Computed values

Formula & Symmetry & Case & Functional & Remark & Result \\
\hline
TaPt3S2Se6 & Pm & neutral S vacancy (next to 3 Pt), 36-atom cell & optB88-vdW & - & near-Fermi-level density of states (DOS, window half-width ≈ 0.4 eV) 0.324 states/eV per atom \\
B1 aluminum nitride (001) & - & 8.1 Å thin film & GGA-PBEsol & - & average nearest-neighbor distance 2.010 angstrom; film thickness t from the outermost nuclear positions 6.154 angstrom; shortest interatomic distance d_min 1.998 angstrom \\
rhombohedral ordered In0.5GaAl0.5O3 & #146 & - & GGA-PBEsol & - & G_Hill 94.11 GPa; modulus of elasticity (Hill average) 244.6 GPa; second-order elastic constant C11 370.4 GPa; second-order elastic constant C12 168.6 GPa; second-order elastic constant C13 116.0 GPa; second-order elastic constant C33 305.9 GPa \\
orthorhombic ordered In0.6Ga0.4As0.8Sb0.2 & #44 & - & GGA-PBEsol & - & E_f -0.18 eV per atom \\
monoclinic ordered Sn0.5Si1.5Ge3Pb & #8 & - & GGA-PBEsol & - & mean nearest-neighbour (NN) distance of tin for a coordination number of 4 2.637 angstrom; mean nearest-neighbour (NN) distance of lead for a coordination number of 4 2.663 angstrom \\
trigonal Al2SrSi2 (10-11) & #164 & 9.8 Å thin film & PET-OMAD-S (machine-learned potential) & - & γ_surf 1.02 J m-2 \\
chalcopyrite lithium indium telluride & - & neutral Te-on-In antisite, 32-atom supercell, referenced to the pure elements & LDA & doubtful: it includes the strain energy of another functional's geometry & formation energy 2.38 eV \\
trigonal ordered InAs0.75Sb0.25 (11-20) & #156 & 6.7 Å thin film & GGA-PBE & - & γ_surf 0.37 J m-2 \\
tetragonal In2CuTe4 & #82 & Zn substituting for In (site 1 of 2), 1/10 substitution & PBE+D3(BJ) & doubtful & near-Fermi-level density of states (DOS, window half-width ≈ 0.4 eV) 0.478 states/eV per atom \\
trigonal MoWTaP3 & #156 & neutral Ta vacancy, 24-atom supercell, referenced to the pure elements & GGA-PBEsol & - & formation energy 2.85 eV \\
trigonal Cd6SeS2Te3 & #157 & - & LAK & doubtful: it includes the strain energy of another functional's geometry & excess enthalpy over a mechanical mixture of P3m1 Cd2STe and P3m1 Cd2SeTe -0.799 meV/atom \\
orthorhombic GeSi2 (100) & #44 & 7.8 Å thick hydrogen-passivated film & r²SCAN & - & EA 3.34 eV \\